PBEsol predicts that a CuInP2S6-type monolayer of CuGaP2S6 (in a form with no polar shift, on its own relaxed lattice) (remark: not checked against measurements) has a relative energy with respect to the polar structure of 163.33 meV per 10-atom cell.
r2SCAN predicts that a CuInP2S6-type monolayer of CuLaP2S6 (in a form that is antipolar, with alternate rows of cells reversed, on the polar form's lattice) (remark: not checked against measurements) has a relative energy with respect to the polar structure of -132.60 meV per 10-atom cell.